Calculated properties

formula & space group & system & theory & remark & result \\
\hline
ZnSiN2 & P3m1 & - & HSE06@PBE & - & computed band gap 2.23 eV \\
Cu2AlInO4 & P3m1 & 1 + 1 superlattice & MACE-MPA-0 (machine-learned potential) & - & bulk modulus 112 GPa \\
ZrSnSe4 & C2/m & - & r2SCAN+rVV10 & - & density of states within about 0.4 eV of the Fermi level 0.172 states/eV per atom \\
SnS2 & - & sheet, two layers, parallel, S over S & LDA & - & electron affinity 5.60 eV \\
BiSbSeTe2 & - & sheet, two layers, turned 180°, Te over Bi & PBE+D3(BJ) & doubtful & ionization energy 5.47 eV \\
WSSe & - & 2D sheet, bilayer, 180° twist, S above a hollow site & HSE06@PBE & doubtful & ionization energy 4.53 eV \\
LaLuY2O6 & P3m1, #156 & superlattice, 2/2 stacking & MACE-MPA-0 (machine-learned potential) & - & volume 14.2 Å³/atom \\
Hf4H7O & P-43m, #215 & - & SevenNet-l3i5 (machine-learned potential) & - & shear modulus (Hill average) 5.86 GPa; Young's modulus (Hill average) 17.39 GPa; elastic constant C11 201.1 GPa; elastic constant C12 162.3 GPa; elastic constant C44 1.83 GPa; highest zone-centre vibration of the computed cell 1392 cm⁻¹ \\
CdSiSeTe2 & - & 2D sheet & LDA & doubtful: it includes the strain energy of another functional's geometry & energy of formation -0.05 eV/atom \\
Hg2MgZnSe2Te2 & Pmm2 & 1 + 1 superlattice & PET-OMAD-S (machine-learned potential) & - & energy of formation -0.44 eV/atom \\
CdBr2 & - & sheet & LDA+SOC & - & computed smallest direct gap 2.893 eV \\
PtSe2 & - & 2D sheet & PBE+D3(BJ) & - & electron affinity 4.30 eV \\
MoSe2 & - & sheet, two layers, turned 180°, Se over Se & r²SCAN & - & electron affinity 3.97 eV \\
Hf2CN & R-3m, #166 & - & r²SCAN & - & lattice constant a 3.239 Å; lattice constant c 31.68 Å; density 13.26 g/cm³; mean distance to the nearest neighbour 2.261 Å; mean distance from Hf to its 6 nearest neighbours 2.289 Å \\
In2NAs & P-4m2 & - & MACE-MPA-0 (machine-learned potential) & - & volume 21.8 Å³/atom \\
Pb2Sn2Se2TeS & P4/mmm & 3 + 3 superlattice & PBEsol & - & volume 28.1 Å³/atom \\